| crystal | symmetry | system | theory | result | observed |
|---|---|---|---|---|---|
| Co$_2$AgCu$_2$ | R$\bar{3}$m, No. 166 | - | GGA-PBEsol | lattice constant a 2.584 Å; lattice constant c 31.49 Å; density 9.649 g/cm³; mean distance to the nearest neighbour 2.476 Å; shortest distance from Ag to its first shell of neighbours 2.584 Å; longest distance from Ag to its first shell of neighbours 2.736 Å | - |
| half-Heusler IrMnSb | - | (111) in-plane biaxial strain of +2.25% | GGA-PBEsol | lattice constant a 6.076 Å; density 10.94 g/cm³; mean distance to the nearest neighbour 2.588 Å; shortest distance from Mn to its first shell of neighbours 2.576 Å; longest distance from Mn to its first shell of neighbours 2.649 Å; strain normal to the (111) plane -2.305 % | unstrained IrMnSb (C1_b half-Heusler, F-43m): a = 6.164 Å (298 K) |
| CoCr$_2$O$_4$ (cobalt(II) chromite) | F$\bar{4}$3m, No. 216 | - | r²SCAN | lattice constant a 8.338 Å; density 5.199 g/cm³; mean distance to the nearest neighbour 1.974 Å; shortest distance from Co to its first shell of neighbours 1.966 Å; longest distance from Co to its first shell of neighbours 1.967 Å | CoCr2O4 (cubic, Fd-3m): density = 5.14 g/cm³ |
| RuCoNiSi6 | P3m1 | at 1.5 GPa | GGA-PBEsol | lattice constant a 3.818 Å; lattice constant c 9.516 Å; density 5.351 g/cm³; mean distance to the nearest neighbour 2.313 Å; shortest distance from Ni to its first shell of neighbours 2.329 Å; longest distance from Ni to its first shell of neighbours 2.350 Å | - |
| In4GaAlAs6 | Cm | - | r²SCAN | lattice constant a 18.41 Å; lattice constant b 4.212 Å; lattice constant c 8.423 Å; density 5.254 g/cm³; mean distance to the nearest neighbour 2.558 Å; β of the conventional cell 103.2 ° | - |
| WMo$_3$N$_4$ | P6$_3$mc, No. 186 | (0001) in-plane biaxial strain of +1% | r²SCAN | lattice constant a 5.785 Å; lattice constant c 5.630 Å; density 10.74 g/cm³; mean distance to the nearest neighbour 2.144 Å; shortest distance from Mo to its first shell of neighbours 2.172 Å; longest distance from Mo to its first shell of neighbours 2.230 Å | - |
| BaSrDyTaO$_6$ | F$\bar{4}$3m, No. 216 | - | GGA-PBE | lattice constant a 8.489 Å; density 7.213 g/cm³; mean distance to the nearest neighbour 2.227 Å | - |
| NbWReS$_6$ | - | 2D sheet, in-plane uniaxial ε = +1%, ⊥ shortest lattice translation | GGA-PBE | lattice constant a 3.200 Å; lattice constant b 16.82 Å; mean distance to the nearest neighbour 2.416 Å; height between the outermost atoms 3.202 Å; shortest distance from Nb to its first shell of neighbours 2.463 Å; longest distance from Nb to its first shell of neighbours 2.468 Å | - |
| Ga$_2$AlAs$_3$ | Imm2, No. 44 | - | GGA-PBEsol | lattice constant a 4.013 Å; lattice constant b 12.03 Å; lattice constant c 5.661 Å; density 4.755 g/cm³; mean distance to the nearest neighbour 2.452 Å; shortest distance from Al to its first shell of neighbours 2.455 Å | - |
| In$_3$Ga$_2$AlN$_6$ | P3m1, No. 156 | -3% strain applied along the [11$\bar{2}$0] axis | GGA-PBEsol | lattice constant a 3.343 Å; lattice constant c 16.52 Å; density 6.306 g/cm³; mean distance to the nearest neighbour 1.997 Å; shortest distance from Ga to its first shell of neighbours 1.922 Å; longest distance from Ga to its first shell of neighbours 2.023 Å | - |
| CoCu | R$\bar{3}$m, No. 166 | - | GGA-PBE | lattice constant a 2.496 Å; lattice constant c 12.72 Å; density 8.889 g/cm³; mean distance to the nearest neighbour 2.496 Å | - |
| La$_2$CrNiO$_6$ | R$\bar{3}$, No. 148 | - | PBE+U | lattice constant a 5.596 Å; lattice constant c 13.34 Å | - |
| Cs$_2$In$_2$Br$_3$F$_3$ | R3m, No. 160 | (0001) in-plane biaxial strain of +3.6% | DFT-LDA | lattice constant a 7.471 Å; lattice constant c 16.80 Å; density 4.859 g/cm³; mean distance to the nearest neighbour 2.542 Å; shortest distance from In to its first shell of neighbours 2.069 Å; longest distance from In to its first shell of neighbours 2.701 Å | - |
| Cs$_2$Au$_2$I$_3$Cl$_3$ | Fmm2, No. 42 | -2.4% strain applied along the [001] axis | GGA-PBE | lattice constant a 11.59 Å; lattice constant b 12.30 Å; lattice constant c 11.06 Å; density 4.833 g/cm³; mean distance to the nearest neighbour 2.800 Å; shortest distance from Au to its first shell of neighbours 2.335 Å | - |
| ZrNbNi$_2$ | Pm, No. 6 | -1.2% strain applied along the [010] axis | r²SCAN | lattice constant a 3.215 Å; lattice constant b 3.925 Å; lattice constant c 5.146 Å; density 8.107 g/cm³; mean distance to the nearest neighbour 2.556 Å; shortest distance from Nb to its first shell of neighbours 2.593 Å | - |
| Au$_2$ZnSnTe$_4$ | I$\bar{4}$2m, No. 121 | - | GGA-PBEsol | lattice constant a 6.279 Å; lattice constant c 12.54 Å; density 7.310 g/cm³; mean distance to the nearest neighbour 2.687 Å; shortest distance from Te to its first shell of neighbours 2.654 Å; longest distance from Te to its first shell of neighbours 2.841 Å | - |